Calculated properties

Within r2SCAN, the (010) surface of Na2CrO4·4H2O in P21/c (ending in OH over H) is found to have a change in distance of the outermost O atoms from the slab midplane on relaxation of -0.06 Å and a change in distance of the outermost H atoms from the slab midplane on relaxation of -0.67 Å.
Within r2SCAN, the (111) Nb$_2$Co$_7$ surface in Fmmm, orthorhombic (a half layer of Co termination above Nb) is found to have a change in distance of the outermost Co atoms from the slab midplane on relaxation of 0.06 Å.
the (010) Ga$_2$S$_3$ surface in Imm2, orthorhombic (GaS termination above S) was studied in r2SCAN, where its change in distance of the outermost Ga atoms from the slab midplane on relaxation equals -0.21 Å and its change in distance of the outermost S atoms from the slab midplane on relaxation equals 0.62 Å.
Within r2SCAN, the (110) surface of BaTiO3 in C2221 (ending in BaO (out of Ba2Ti2O2) over 2 O, BaTi2O (out of Ba2Ti2O2) and 4 O) is found to have a change in distance of the outermost O atoms from the slab midplane on relaxation of -0.07 Å and a change in distance of the outermost Ba atoms from the slab midplane on relaxation of -0.18 Å.
the (011) GeBr$_2$F$_{10}$ surface in P2$_1$/c, monoclinic (F (out of 3 F) termination above F, Br, F, F, 2 F (out of 3 F) and BrF) was studied in r2SCAN+rVV10, where its change in distance of the outermost F atoms from the slab midplane on relaxation equals -0.03 Å.
The (0001) surface of CaZrO3 in R-3 (ending in Ca over 3 O) was studied in r2SCAN, where its change in distance of the outermost Ca atoms from the slab midplane on relaxation equals -0.34 Å.
Within r2SCAN, the (102) SrHfPt surface in P4/nmm, tetragonal (Hf termination above Pt) is found to have a change in distance of the outermost Hf atoms from the slab midplane on relaxation of -0.10 Å.
the (110) PtSn$_4$ surface in Ccce, orthorhombic (Sn termination above Sn and Pt) was studied in r2SCAN, where its change in distance of the outermost Sn atoms from the slab midplane on relaxation equals -0.20 Å.
the (010) Y$_3$MgAgAu$_2$Ga$_2$ surface in Amm2, orthorhombic (a half layer of YMgAg termination above Ga) was studied in r2SCAN, where its change in distance of the outermost Mg atoms from the slab midplane on relaxation equals 0.03 Å, its change in distance of the outermost Ag atoms from the slab midplane on relaxation equals -0.31 Å and its change in distance of the outermost Y atoms from the slab midplane on relaxation equals -0.36 Å.
The (71-1) surface of Ga4TiO8 in C2/m (ending in Ga4TiO8 over Ga4TiO8) was studied in r2SCAN, where its change in distance of the outermost Ti atoms from the slab midplane on relaxation equals -0.34 Å.
Within r2SCAN, the (10$\bar{1}$) CsNS$_2$O$_4$F$_2$ surface in P2$_1$/c, monoclinic (O termination above N) is found to have a change in distance of the outermost O atoms from the slab midplane on relaxation of -0.23 Å.
the (0001) Ba$_3$V$_2$Se$_8$ surface in R$\bar{3}$m, rhombohedral (Ba termination above 3 Se) was studied in r2SCAN+rVV10, where its change in distance of the outermost Ba atoms from the slab midplane on relaxation equals -0.15 Å.